DFT results

[r²SCAN] (510)-oriented orthorhombic LiTiTa₃N₅ surface (space group Cmcm, #63): surface energy = 2.30 J/m²
[r2SCANh] triclinic Sr₁₂PbBi₅PtSc₅O₃₆ (space group P1, #1): calculated band gap = 2.30 eV
[r²SCAN] PdF2-type MgF₂: shear modulus = 63 GPa, Young's modulus = 160 GPa [measured: MgF2 (P42/mnm): Young's modulus 138 GPa (298 K); MgF2 (rutile, P42/mnm): shear modulus 55.06 GPa (polycrystal, 298 K, ultrasonic pulse)]
[r²SCAN] rhombohedral YScO₃ (space group R-3, #148): hole self-trapping energy = 0.53 eV, depth of the self-trapped hole's level = 1.50 eV
[r2SCAN+U] CdFe16Ge7O32 (space group Cm): density = 5.55 g/cm³, energy above competing phases = 13 meV/atom
[HSE06] triclinic Ga₂₃TaB₈N₃₂ (space group P1, #1): calculated band gap = 0.85 eV
[r2SCAN+rVV10] tetragonal Ag₂HgSiTe₄ (space group P-42m, #111): volume = 31.1 Å³ per atom
[derived from HSE06, and from the study of a defect (r2SCAN, against HSE06's band edges, with one trapped carrier's self-interaction removed)] Ac2MgO4 (space group I4/mmm), Sr on Ac's site: distance of the dopant's acceptor level from the nearer band edge = 0.52 eV
[r²SCAN] benitoite-type TlGe₃TaO₉: net magnetic moment = 0.00 μB per atom
[r²SCAN] (110)-oriented cubic Ti₁₆Ru₁₅Ag surface (space group Fm-3m, #225): surface energy = 2.60 J/m²
[r²SCAN] monoclinic MgNi₂VW₂O₁₂ (space group P2/c, #13): shear modulus = 74 GPa, Young's modulus = 193 GPa
[HSE06] TlCrReO8 (space group P-3): calculated least direct gap = 3.37 eV, calculated band gap with spin-orbit coupling = 3.37 eV